First-principles data

the (100) Cr1 Ti5 surface (space group Cmmm) (d_slab = 8.9 Å) was studied in MACE-MPA-0 (machine-learned potential), where its E_surf equals 1.6 J m-2.

A neutral Pb-on-Se antisite (site 2 of 2) in Pb4Se3Te (space group I4/mmm) (40-atom cell, from the pure elements) was studied in HSE (remark: doubtful: it includes the strain energy of another functional's geometry), where its defect formation energy equals 2.8 eV.